crystal & symmetry & case & functional & Fermi-contact part of the iron hyperfine field (HFF) [T] \\
\hline
trigonal Fe2TiO6 & P312, trigonal & element: Fe & r2SCAN, contact part & 26.9 \\
CuFeCl6 & P2/m & element: Fe & r2SCAN, contact part & 25.0 \\
orthorhombic LiFe(CN2)2 & Pnnm, orthorhombic & element: Fe & r2SCAN, contact part & 24.4 \\